Simulation summary

- Si(111) with one F bonded to every outermost Si atom, etch step (*Si)3Si• + SF6(g) → (*Si)3SiF + SF5(g) (the dangling bond taking F from SF6), 1.15 nm² cell: HSE06-D3(BJ)//r²SCAN+rVV10 with a ωB97M-V cluster correction (remark: not checked against measurements) pre-reaction adsorption energy, negative for a bound state -0.17 eV, ΔE_r from isolated reactants to desorbed products -1.28 eV, energy of reaction from the isolated reactants to the adsorbed products, without desorption -1.44 eV, desorption energy (E_des) of the gas-phase product 0.17 eV